compound, symmetry, case, functional, remark, result
ZrC, #225, "H bound to the C vacancy, H next to 6 Zr", PBEsol on rescaled r2SCAN geometries, not checked against measurements, "binding energy of interstitial H to the vacancy (positive if they attract, without zero-point energy) 1.63 eV; binding energy of interstitial H to the vacancy (positive if they attract, with zero-point energy from r2SCAN) 1.80 eV"
IrSi, #62, "H bound to the Ir vacancy, H next to 1 Ir and 1 Si", r2SCAN+rVV10 on rescaled r2SCAN geometries, not checked against measurements, "binding energy of interstitial H to the vacancy (positive if they attract, without zero-point energy) 0.71 eV; binding energy of interstitial H to the vacancy (positive if they attract, with zero-point energy from r2SCAN) 0.66 eV"
Ti₂N, #136, "H bound to the N vacancy, H next to 6 Ti", RPBE on rescaled r2SCAN geometries, not checked against measurements, "binding energy of interstitial H to the vacancy (positive if they attract, without zero-point energy) 0.33 eV; binding energy of interstitial H to the vacancy (positive if they attract, with zero-point energy from r2SCAN) 0.37 eV"
RuTi, #221, "H bound to the Ti vacancy, H next to 2 Ru and 2 Ti", RPBE on rescaled r2SCAN geometries, not checked against measurements, "binding energy of interstitial H to the vacancy (positive if they attract, without zero-point energy) 0.81 eV"
TiC, Fm-3m, "H trapped at a vacancy of Ti, H next to 5 Ti, host C displaced off the lattice sites", DFT (r2SCAN), "not checked against measurements; the lone vacancy reconstructs, with host C displaced off the lattice sites", "binding energy of interstitial H to the vacancy (positive if they attract, without zero-point energy) 1.79 eV; binding energy of interstitial H to the vacancy (positive if they attract, with zero-point energy) 1.93 eV"
IrO₂, #136, "H bound to the Ir vacancy, H next to 1 O", PBEsol on rescaled r2SCAN geometries, not checked against measurements, "binding energy of interstitial H to the vacancy (positive if they attract, without zero-point energy) 1.83 eV; binding energy of interstitial H to the vacancy (positive if they attract, with zero-point energy from r2SCAN) 1.87 eV"
Mo₃Si, #223, "H bound to the Si vacancy, H next to 3 Mo", PBEsol on rescaled r2SCAN geometries, not checked against measurements, "binding energy of interstitial H to the vacancy (positive if they attract, without zero-point energy) 1.38 eV; binding energy of interstitial H to the vacancy (positive if they attract, with zero-point energy from r2SCAN) 1.49 eV"
RuAl, #221, "H bound to the Al vacancy, H next to 1 Ru and 1 Al, one Ru atom moved from its own site to a site of Al", PBEsol on rescaled r2SCAN geometries, "not checked against measurements; the lone vacancy reconstructs, with one Ru atom moved from its own site to a site of Al", "binding energy of interstitial H to the vacancy (positive if they attract, without zero-point energy) 0.58 eV; binding energy of interstitial H to the vacancy (positive if they attract, with zero-point energy from r2SCAN) 0.64 eV"
Zr, P63/mmc, "H trapped at a vacancy, H next to 3 Zr", r2SCAN+rVV10 on rescaled r2SCAN geometries, -, "binding energy of interstitial H to the vacancy (positive if they attract, without zero-point energy) 0.28 eV; binding energy of interstitial H to the vacancy (positive if they attract, with zero-point energy from r2SCAN) 0.29 eV"
NiSi, #62, "H bound to the Si vacancy, H next to 3 Ni", RPBE on rescaled r2SCAN geometries, not checked against measurements, "binding energy of interstitial H to the vacancy (positive if they attract, without zero-point energy) 1.12 eV; binding energy of interstitial H to the vacancy (positive if they attract, with zero-point energy from r2SCAN) 1.11 eV"
TaC, #225, "H bound to the Ta vacancy, H next to 1 C", r2SCAN+rVV10 on rescaled r2SCAN geometries, not checked against measurements, "binding energy of interstitial H to the vacancy (positive if they attract, without zero-point energy) 1.85 eV; binding energy of interstitial H to the vacancy (positive if they attract, with zero-point energy from r2SCAN) 1.89 eV"
IrAl, Pm-3m, "H trapped at a vacancy of Al, H next to 2 Ir", PBEsol on rescaled r2SCAN geometries, "not checked against measurements; the real crystal is probably full of vacancies, unlike this ideal one", "binding energy of interstitial H to the vacancy (positive if they attract, without zero-point energy) 0.97 eV; binding energy of interstitial H to the vacancy (positive if they attract, with zero-point energy from r2SCAN) 0.99 eV"